Computed values

* MoO7Sr3Ti in No. 107: PET-OMat-S (machine-learned potential) lowest optical phonon at the zone centre (negative if imaginary) -42.62 cm⁻¹
* cubic perovskite F3MgRb: GW (G0W0@PBE) theoretical band gap 10.86 eV
* GeSi2 in No. 8, under 4 GPa: GFN1-xTB (tight binding) theoretical band gap 0.20 eV
* B2NAs in P-4m2, -1% uniaxial strain along [001]: PBE energy relative to the unstrained cell 1.222 meV/atom, uniaxial stress, positive in tension -3.907 GPa
* LiTaZr in No. 194: PET-OMat-S (machine-learned potential) energy of formation 0.31 eV per atom
* TaCoTi in P3m1: AM05 theoretical band gap 0.00 eV
* MgLu2O4 in I4/mmm: PBEsol energy of formation -3.10 eV per atom
* AuNiSe2 in No. 38, under 1.5 GPa: PBEsol theoretical band gap 0.00 eV